First-principles data

formula & symmetry & method & remark & ΔE_mix vs. C2/m Nb4Pt and C2/m Ta4Pt [meV/atom] \\
\hline
Ta2Nb2Pt & Cm & optB88-vdW & doubtful: it includes the strain energy of another functional's geometry & -0.433 \\